DFT results

DFT-r2SCAN predicts that Bi1 Ca1 Mo1 Na1 O6 (P21, monoclinic) has a compression modulus of 37 GPa.
r2SCAN+rVV10 predicts that As1 Li1 O6 Te1 (P312, trigonal) has a compression modulus of 89 GPa.
r2SCAN+rVV10 gives As1 Cd1 P1 Si1 (I212121, orthorhombic) a compression modulus of 78 GPa.
r2SCAN+rVV10 predicts that Ba2 Ge1 La2 S3 (Pmma, orthorhombic) has a compression modulus of 56 GPa.
DFT-PBEsol predicts that AgTaO3 (R-3c) has a compression modulus of 197 GPa.
DFT-r2SCAN gives TiFeOs2Al2 (P-3m1) a compression modulus of 209 GPa.
DFT-r2SCAN predicts that C2 Ga1 Hg2 Ta4 (P63/mmc, hexagonal) has a compression modulus of 169 GPa.
DFT-r2SCAN gives Ga3 Mg2 Pt1 (Cmcm, orthorhombic) a compression modulus of 94 GPa.
DFT-PBEsol gives Mg4 Mn1 P6 Rh6 (Im-3m, cubic) a compression modulus of 158 GPa.
DFT-r2SCAN predicts that Zr4Ta9C11 (P-1) has a compression modulus of 254 GPa.
r2SCAN+rVV10 predicts that Ru4 Se7 Te1 (R3, rhombohedral) has a compression modulus of 149 GPa.
DFT-r2SCAN predicts that La2 Pt6 Si1 (P-3m1, trigonal) has a compression modulus of 158 GPa.